[HSEsol, Reuss's bound, as under hydrostatic pressure] CaFeSi2O6 (C2/c, #15): bulk modulus = 113 GPa; vs measured: bulk modulus = 119 GPa (hedenbergite, powder, isothermal, pressure derivative assumed 4, static compression)